DFT results

| crystal | symmetry | method | result |
|---|---|---|---|
| tetragonal Na2AgCl3 | I4/mmm, #139 | r2SCAN+rVV10 | crystal density 3.39 g/cc; E_hull (compound itself excluded from the hull) 5 meV atom⁻¹; atomization energy per atom 3.21 eV atom⁻¹ |
| orthorhombic CuMnF6 | Imma, #74 | r2SCAN | crystal density 2.95 g/cc; E_hull (compound itself excluded from the hull) 40 meV atom⁻¹; atomization energy per atom 3.86 eV atom⁻¹ |
| tetragonal lithium nitridovanadate | I-42m, #121 | an optimally tuned hybrid | calculated band-gap energy 4.29 eV |
| Hg2InGa3Te8 | P-4 | r2SCAN+rVV10 | cell volume per atom 32.8 Å^3/atom |